Formula	System	Functional	Remark	Result
surface reaction Co(CH2CHCH2)(CO)3* → Co(CH2CHCH)(CO)3* + H* on silicon-terminated CoSi2(111) precovered with 2.7 N(CH3)2/nm²	simulation cell of 1.49 nm² in the surface plane	rev-vdW-DF2	this method missed its lab check on clean surfaces' barriers; it binds differently on the clean surface	E_TS(covered) − E_TS(clean), both relative to the gas phase 0.19 eV
a 5-atom Mn cluster on bare θ-TaN(0001), ending in Ta	lowest form found, unreacted with the surface	DFT (PBEsol)	the same calculation in r2SCAN+rVV10 missed its lab check; a larger cell may hold a lower, longer shape	energy gain per atom on clustering of isolated adatoms (positive if clustering is favourable) 0.38 eV; E_detach (one atom to an isolated adatom) 0.65 eV; E_b = (E_slab + n E_atom − E_cluster/slab)/n 4.15 eV; fragmentation energy into adsorbed clusters of 3 and 2 atoms 0.60 eV
gas-phase dissociative ionization e⁻ + SnH2(NMe2)2 → SnH2(NMe2) + NMe2⁺ (rearranged) + 2 e⁻	-	CCSD(T)//ωB97X-D3(BJ)	not checked against measurements	reaction threshold energy from thermochemistry at 0 K 8.32 eV
antipolar Pbca phase of HfO2 with Mg and Mo substituted on 3.12% and 3.12% of the cation sites, respectively	unstressed, disorder represented by a single Hf30MgMoO64 quasirandom cell	HSE06 on r2SCAN+rVV10 geometries	not checked against measurements	theoretical band-gap energy (counting any defect levels) 3.1 eV